Simulation summary

1. gas-phase reaction Pb(OEt)2 → Pb(OH)(OEt) + C2H4: transition-state theory on ωB97M(2)//PBE0-D3(BJ) (remark: not checked against measurements) log10 of the high-pressure-limit unimolecular rate constant k∞ in s⁻¹ at 200 °C -14.7, log10 of the high-pressure-limit unimolecular rate constant k∞ in s⁻¹ at 300 °C -9.8, log10 of the high-pressure-limit unimolecular rate constant k∞ in s⁻¹ at 400 °C -6.2
2. the gas-phase dissociation CH3CF2 → CF2 + CH3, parent molecule: 1,1-difluoroethyl radical: ωB97M-V//ωB97X-D3(BJ) (remark: not checked against measurements) bond dissociation energy (BDE) at 0 K 2.49 eV
3. *Al(CH₃O)(CH₃) → *Al(CH₃O) + *CH₃ on the Al-terminated (110) facet of Al₃Ta: RPBE//rev-vdW-DF2 (remark: this method puts whole depositions too far uphill) reaction energy for separately adsorbed reactants and products 0.92 eV
4. B-substituted wurtzite GaN (25% cation-site substitution), no applied stress, one SQS realization with cell contents Ga₃₆B₁₂N₄₈: r²SCAN+rVV10 cell volume per cation 19.59 Å^3, c/a axial ratio 1.644, mean wurtzite u value 0.3800
5. Zr₂Ni₃Si₄ (Cmce), r2SCAN cell and atomic positions, with b > c > a: DFT (r2SCAN) ballistic conductance per unit area across the (001) plane 0.377 ×10¹⁵ S/m², ballistic conductance per unit area across the (100) plane 0.437 ×10¹⁵ S/m², ballistic conductance per unit area across the (010) plane 0.244 ×10¹⁵ S/m², ballistic conductance per unit area across the (110) plane 0.427 ×10¹⁵ S/m², ballistic conductance per unit area across the (101) plane 0.417 ×10¹⁵ S/m², ballistic conductance per unit area across the (011) plane 0.359 ×10¹⁵ S/m²
6. bare TiN(100), reaction [C4H10O3P]* + Mo(cht)(CO)3 → [C4H10O3P]Mo(cht)(CO)2* + CO (Mo(cht)(CO)3 = tricarbonyl(cycloheptatriene)molybdenum) at a full inhibitor layer of butylphosphonic acid (bound by BuPO3H2 → PC4H10O3* + ½ H2; 5.6 per nm²), less one molecule per cell,, 1.78 nm² cell: r²SCAN+rVV10 (remark: not checked against measurements; a higher saddle may lie on the way; a spectator ligand has slipped on or left its metal) E_TS − E(separated reactants) 2.84 eV
7. anatase titanium dioxide, Fe substitutional on Ti (Fe_Ti), charge +1, spin 3/2, about D2d symmetry, nucleus: O with 1 Fe at 1.85 Å and 2 Ti at 1.98 Å, 1.85 Å from the atom with the most spin, mean of 2 alike: r²SCAN on HSE06 geometries (remark: a lower, rearranged state exists; in a test radical the isotropic part was over 25% off the all-electron value) isotropic ¹⁷O hyperfine constant A_iso -5.09 MHz, ¹⁷O dipolar hyperfine coupling T (A∥ = a_iso + 2T) -6.75 MHz
8. O vacancy in the vicinity of the a-InGaZnO₄/a-SiO₂ interface (model no. 2), 6.6 Å into the amorphous InGaZnO4 from interface 1, total charge 0, reaction: the O vacancy + H2 → 2 H on its cations: RPBE + transition-state theory with a kT/h prefactor (remark: one path at one site in one model; not checked against measurements) log10 of the forward rate constant (s⁻¹) from the ZPE-corrected barrier at 125 °C -2.6, log10 of the forward rate constant (s⁻¹) from the ZPE-corrected barrier at 400 °C 4.0, common logarithm of the zero-point-corrected back-reaction rate in s⁻¹ at 125 °C -6.3, common logarithm of the zero-point-corrected back-reaction rate in s⁻¹ at 400 °C 1.8
9. the gas-phase reaction ZnH(CF3) → ZnH + CF3: a collision-limit estimate on CCSD(T)//PBE0-D3(BJ) (remark: not checked against measurements) log₁₀ of the upper-bound high-pressure-limit rate coefficient in s⁻¹ at 200 °C -17.4, log₁₀ of the upper-bound high-pressure-limit rate coefficient in s⁻¹ at 300 °C -11.3, log₁₀ of the upper-bound high-pressure-limit rate coefficient in s⁻¹ at 400 °C -7.1
10. MeSO3H adsorbed on bare RuO2(110), coverage 0.85 per nm², reacted: split into CH3SO3 (on Ru) and H (on O), 1 O-H bond opened: rev-vdW-DF2 (remark: the same calculation in r2SCAN+rVV10 missed its lab check) reactive adsorption energy from the gas (negative if exothermic) -3.00 eV
11. CH₃C(CH)CH₂* dissociation to CH₃C(CH)CH* + H* at the (321) surface of molybdenum: r²SCAN+rVV10//rev-vdW-DF2 (remark: the same calculation in rev-vdW-DF2 missed its lab check) E_a from the adsorbed reactant 0.49 eV
12. clean Si(001)-2×1, strained by +3.0% in its plane, reaction BH3(g) → BH2* + H* (dissociative adsorption) at the two atoms of one dimer (bare Si and bare Si), 2.51 nm² cell: rev-vdW-DF2//r²SCAN+rVV10 (remark: r2SCAN+rVV10 missed its lab check on barriers) activation barrier from the adsorbed state 0.06 eV, saddle-point energy relative to the separated reactants -1.96 eV, ΔE‡_rev 0.03 eV
13. clean Zr-terminated Zr₂Si(110) surface (CuAl₂-type structure), as-cut spacing of 0.87 Å from the top layer to the (Si) layer below, primitive surface cell: LAK + Boltzmann transport (remark: the same calculation in r2SCAN missed its lab check on pure metals) 1 - p (0 for a specular surface) 0.303, ⟨Δρ·d⟩ per surface, average over current directions, thick film 10.24 μΩ cm nm, one surface's contribution to (ρ − ρ_0)d in a thick film with current along [001] 4.55 μΩ cm nm, one surface's contribution to (ρ − ρ_0)d in a thick film with current along [11̄0] 15.94 μΩ cm nm, drift-momentum loss fraction 1 − p on electron scattering, as calculated before relaxation (specular = 0) 0.257, thickness-normalised excess resistivity Δρ·d for one surface of a thick film, 100% diffuse scattering 33.81 μΩ cm nm
14. IGZO (P2/m), F interstitial (Fᵢ), Ga/Zn order: rows, defect charge: +2, electron spin S: 3/2, approx. point group: Cs: r²SCAN on HSE06 geometries integrated spin density summed over all F sites 0.04 electrons, integrated spin density summed over all Ga sites -0.04 electrons, integrated spin density summed over all In sites -0.01 electrons, integrated spin density summed over all O sites 2.89 electrons, integrated spin density summed over all Zn sites 0.13 electrons
15. gaseous FeOBr, name: bromooxoiron: ωB97M-V//ωB97X-D3(BJ) (remark: not checked against measurements) EA (vertical) 2.73 eV, adiabatic electron affinity (AEA) 2.80 eV, vertical photodetachment energy of the anion 2.91 eV
16. amorphous phosphosilicate with a 1:8 phosphorus-to-silicon atom ratio (represented by Si₃₂P₄O₇₄), one CO molecule, at the transition state in the bottleneck of one simulation cell, within a ring of 8 Si and 8 O, centered 1.76 Å from the nearest atom of the unperturbed glass, shortest contact C···O 2.41 Å: r²SCAN+rVV10 (remark: the glass is a bond-switching model) guest harm. vib. freq. (highest, glass fixed) 2140 cm^-1, 2nd highest harmonic eigenfrequency of the guest with the glass immobilised 310 cm^-1, 3rd highest harmonic eigenfrequency of the guest with the glass immobilised 270 cm^-1, guest harm. vib. freq. (4th highest, glass fixed) 190 cm^-1, guest harm. vib. freq. (5th highest, glass fixed) 130 cm^-1
17. reaction Ru(Me-amd)(CO)* → Ru(Me-amd)* + CO* on Ru(10-11), Me-amd: N,N'-dimethylacetamidinate: RPBE//rev-vdW-DF2 (remark: this method puts whole depositions too far uphill; close to its periodic image, so may depend on the cell's size) reaction energy for separately adsorbed reactants and products -0.12 eV
18. Ge (Fd-3m) with In on 0.463% of the Ge sites (2.0×10²⁰ cm⁻³), periodic array of neutral dopants, at the undoped r2SCAN lattice, no spin-orbit coupling, conduction band edge taken at L: TASK on r²SCAN geometries (remark: not checked against measurements) doped-to-undoped band velocity ratio at the Fermi surface, corrected for supercell band folding 0.98, unfolded spectral weight at the Fermi wave vector k_F 92 %, indium admixture in the band at the Fermi energy 1.8 %, pre-doping band weight on the replaced atom at E_F 0.5 %
19. 5-layer stack of WSe2 in AbA BcB CbC AcA CbC stacking, site order: bottom to top, uppercase = anion: HSE06 on r²SCAN+rVV10 geometries (remark: not checked against measurements) V_2 − V_1 (mean electrostatic potential at each layer's atoms, layers numbered from the bottom) -36.6 mV, V_3 − V_2 (mean electrostatic potential at each layer's atoms, layers numbered from the bottom) 0.2 mV, V_4 − V_3 (mean electrostatic potential at each layer's atoms, layers numbered from the bottom) 44.1 mV, V_5 − V_4 (mean electrostatic potential at each layer's atoms, layers numbered from the bottom) -50.9 mV
20. gas-phase reaction MoO2Br2 + Si(OH)2(OSiH3)2 → MoO(OSi(OH)(OSiH3)2)(OH)Br2, second reactant: a molecular model of a geminal silanol; surface modeled: silica: PW6B95-D3(BJ)//ωB97X-D3(BJ) (remark: not checked against measurements) Δ‡H at 298 K (singlet PES, referenced to separated reactants) 48.9 kJ/mol
21. ordered Hf₀.₅Zr₀.₅O₂ (Cmmm), Mg substitutional on Hf (Mg_Hf), at the chemical-potential limit giving the lowest formation energy, Δμ(Mg) = -4.85 eV, Δμ(Hf) = -9.21 eV (elemental references): r²SCAN with HSE06 band edges + a polaron self-interaction correction (remark: the host itself is unstable; the chemical potentials are unsure; not checked against measurements) defect formation energy ΔH_D,q (q = -1, E_F = E_V) 4.13 eV
22. Al at the Σ3 (112)[1-10] symmetric tilt grain boundary in fcc Cu, substituting for Cu, 6.39 solute atoms per nm²: LAK + Landauer transport (remark: the same calculation in r2SCAN missed its lab check on pure metals' clean boundaries; may not be converged) increase in resistance-area product over the clean boundary 0.18 fΩ m², resistance-area product 0.289 fΩ m², average probability of electron reflection 24.5 %, Landauer–Büttiker conductance per unit area 0.8496 ×10¹⁵ S/m²
23. BO adsorbed on Si-terminated MnP-type RhSi(011) (axes b < a < c): optB88-vdW//rev-vdW-DF2 (remark: the same calculation in rev-vdW-DF2 missed its lab check) formation energy (gas-phase references: BH₃, H₂O, H₂) -2.10 eV
24. MoF₆ on the chlorinated monoclinic HfO₂(1̄11) slab, terminal Cl at 2.3 nm⁻² and bridging Cl at 6.9 nm⁻², undissociated, 0.76 molecules/nm²: RPA+rSE@PBEsol//r²SCAN+rVV10 (remark: not checked against measurements) adsorption energy, defined as E(adsorbate/surface) − E(surface) − E(free adsorbate) -0.33 eV
25. polar orthorhombic (Pca2_1) HfO₂, Ta on 12.5% of cation sites, compensating cation vacancies on 3.12% of cation sites, stress-free cell, one SQS of composition Hf₂₇Ta₄O₆₄, uniform +P to -P reversal, polar ↔ spacer layers: DFT-LDA (remark: the same calculation in r2SCAN+rVV10 missed its lab check; real films switch at far lower fields) intrinsic coercive field for forward switching, from the steepest slope of the energy path 15.7 MV/cm, intrinsic coercive field for backward switching, from the steepest slope of the energy path 18.6 MV/cm
26. gaseous BMe(NEt2), name: (diethylamido)(methyl)boron: ωB97X-D3(BJ) zero-point energy correction 4.910 eV
27. aqueous conversion of [MoO3(C2H5O2)]⁻ (tetrahedral, singlet, ligand bound by 1 alcohol O, protonated at alcohol O) to [MoO2(C2H4O2)(OH)]⁻ (trigonal bipyramidal, singlet, ligand bound by 2 alcohol O), balanced by liquid water; ligand, in any protonation state: ethylene glycol: ωB97M-V/SMD//B3LYP-D4 with no outer waters (remark: not checked against measurements) ΔG°(25 °C) 7.5 kJ/mol
28. gaseous Si(NMe2)3(NEtMe), name: tris(dimethylamino)(ethylmethylamino)silane: r²SCAN-D4//ωB97X-D3(BJ) (remark: not checked against measurements) vertical ionization potential 6.85 eV, adiabatic IE 6.85 eV
29. amorphous ternary oxide containing gallium and zinc in a mole ratio of 1 to 5, O atom (bonded to 1 Ga and 3 Zn; 2.99 Å from the defect) at an O vacancy (charge 0; the missing O was bonded to 2 Ga and 1 Zn; nearest metals Ga at 1.4 Å, Ga at 1.6 Å, Zn at 1.7 Å, Zn at 3.3 Å and Zn at 3.4 Å): DFT (r2SCAN) (remark: not checked against measurements; a learned potential made the glass; with the core hole its sign may differ) initial-state O 1s binding energy relative to the average for oxygen in the defect-free film 0.23 eV, initial-state O 1s core-level shift (CLS) from the same atom's binding energy in the pristine structure -0.01 eV
30. β-Ga2O3 (C2/m), Mg on Ga's site, octahedral Ga site, charge -1, no free-carrier scattering, 1e20 defects/cm³: PBEsol (partly with r²SCAN force constants) + T-matrix and Boltzmann transport (remark: the same calculation in r2SCAN missed its lab check on dopants that give free carriers; the defect's scattering is probably a little low; the longest shear waves are probably too slow) mean defect scattering rate of 1 THz phonons 0.067 ns⁻¹
31. nickel monoaluminide (Pm3̄m), suspended (111)-oriented film, 1.07 nm in thickness,, 13 atomic layers, Al-terminated on both sides, T = 300 K, transport along [101̄], projected onto atomic spheres: DFT (r2SCAN) ballistic conductance projected onto layer 7 from the top (Al), normalised to the total 1.4 %
32. SiH4 adsorbed on bare hexagonal La2O3(0001), coverage 0.83 per nm², intact: HSE06-D3//r²SCAN+rVV10 (remark: not checked against measurements) adsorption energy, defined as E(adsorbate/surface) − E(surface) − E(free adsorbate) -0.80 eV